crystal & symmetry & case & theory & remark & result \\
\hline
otherwise hydrogen-saturated 2×1 silicon (001) surface & - & band of the antisymmetric deformation of GeH3 bonded to Ge (2 modes per cell) at the reacting site before the step GeH3* → GeH* + H2(g) (at the two atoms of one dimer (Ge-GeH3 and Ge-H)), simulation cell of 2.4 nm² & PBEsol & - & harmonic wavenumber (intensity-weighted mean) 842 cm-1 \\
bixbyite indium(III) oxide & Ia$\bar{3}$ & vacancy-hydrogen pair ($\mathrm{v_{O}}$–$\mathrm{H_{i}}$), charge +1, C1 symmetry, local vibrational mode: the 3rd highest of 3 & RPBE at r2SCAN's lattice & the H fills the vacancy; may lie within the host's longitudinal optical band & harmonic wavenumber 663 cm-1 \\
amorphous SiO$_{2}$ surface model (OH coverage = 4.1 nm⁻²) & - & band of the bend of OH bonded to Hf and Si (one mode per cell) at the reacting site after the step O-H* + HfCl4 → O-HfCl3* + HCl, simulation cell of 1.5 nm² & rev-vdW-DF2 & such values missed their lab check in r2SCAN+rVV10; one small patch, and a learned potential made the glass; the product may have lower forms & harmonic wavenumber 1188 cm-1 \\
monoclinic HfO2 & P21/c & Si on Hf's site next to interstitial N, charge +2, C1 symmetry, local vibrational mode: the 3rd highest of 4, mainly a stretch of O-Si & HSE06 at r2SCAN's lattice & its lab check passed, but had no case like this & harmonic wavenumber 972 cm-1 \\
beta-gallium(III) oxide & C2/m & oxygen-oxygen pair ($\mathrm{O_{i}}$–$\mathrm{O_{i}}$), charge +2, at a 3-fold site of O, C1 symmetry, local vibrational mode: the 2nd highest of 2, shared by the defect's O and O & HSE06 at r2SCAN's lattice & its lab check passed, but had no case like this & harmonic wavenumber 1030 cm-1 \\
adsorbate-free β-Si$_{3}$N$_{4}$(0001) surface & - & band of the symmetric C-H stretch of CH2 bonded to C and N (one mode per cell) at the reacting site after the step Hf(NEtMe)4 → Hf(NEtMe)3* + NEtMe*, simulation cell of 1.5 nm² & PBEsol & such values missed their lab check in r2SCAN+rVV10; the product may have lower forms & harmonic wavenumber 2807 cm-1 \\
theta-aluminum oxide & - & fluorine-hydrogen pair ($\mathrm{F_{O}}$–$\mathrm{H_{i}}$), charge 0, at a 3-fold site of O, C1 symmetry, local vibrational mode: the 2nd highest of 3 & PBEsol at r2SCAN's lattice & - & harmonic wavenumber 1630 cm-1 \\
4H-SiC & P63mc & interstitial F next to interstitial F, 4H polytype, charge 0, C1 symmetry, local vibrational mode: the highest of 2, mainly a stretch of Si-F, in a phonon gap & PBEsol at r2SCAN's lattice & its lab check passed, but had no case like this & harmonic wavenumber 679 cm-1 \\